Simulation summary

| Formula | Case | Functional | Remark | E_seg,FS (interstitial site in bulk RuAl, solute on the RuAl fracture surface, negative if favourable) [eV] |
|---|---|---|---|---|
| RuAl(110)/α-quartz SiO₂(0001) CSL heterointerface (O-terminated SiO₂) with interstitial N | 1.26 nm² of interface per solute atom, surface cell ratio 10:6, relative rotation 0°, residual SiO₂ strain 1.1% / -1% | r2SCAN | not checked against measurements; an idealized interface, with no sites tried inside the SiO2; the partner has distorted; may not be fully relaxed; the host has moments that may be an artifact; the interface was relaxed in a higher electronic state; the conductor would break within itself first; the fracture surfaces are metastable; the bare oxygen-rich face may have a lower form | -1.50 |